DFT results

Formula & Space group & Method & Result \\
\hline
CsKAu$_2$Se$_2$ & Amm2 & r²SCAN+rVV10 & electron effective mass for density of states calculations 0.75 m_e; N$_C$ (300 K) 1.6e+19 cm^-3; energy offset of the second conduction band from the first 0.21 eV; m$_h$ 0.94 m_e; m$_h$* (DOS) 1.0 m_e; effective DOS N$_v$ (T = 300 K) 2.6e+19 cm^-3 \\
Fr$_2$CuAsBr$_6$ & Fm$\bar{3}$m & r²SCAN+rVV10 & mean energy of the filled bromine 4p states measured from the valence band edge -2.84 eV \\
Ag$_3$Ni$_3$PtO$_8$ & C2/m & r²SCAN+U & total spin moment (SOC included) 3.03 μB per formula unit \\
Zr3Au2Zn9 & Immm & r²SCAN & real part of the dielectric constant at a wavelength of 633 nm -3.4; optical dielectric constant (imaginary part, 633 nm) 20 \\
Ba$_8$PtIn$_2$ & C2/m & r²SCAN & Ba 5d projected DOS at the Fermi level (states/eV per Ba atom) 0.67; Pt 5d projected DOS at the Fermi level (states/eV per Pt atom) 0.10; In 5s projected DOS at the Fermi level (states/eV per In atom) 0.018; In 5p projected DOS at the Fermi level (states/eV per In atom) 0.58 \\
La2MgIr3Sn4 & P-4m2 & r²SCAN & Mg quadrupolar coupling magnitude 0.958 MHz; highest Mg NQR frequency 0.287 MHz \\
Ta$_2$Cr$_3$Ge & R$\bar{3}$m & r²SCAN & absorption cross section per unit volume of a small sphere in water from 400 to 700 nm 11 μm²/μm³; absorption cross section per unit volume of a small sphere in water from 700 to 1350 nm 3.4 μm²/μm³ \\
boron thiophosphate & P222 & r²SCAN+rVV10 & stiffness coefficient c$_{44}$ 12.6 GPa; stiffness coefficient c$_{55}$ 12.6 GPa; stiffness coefficient c$_{66}$ 0.5 GPa \\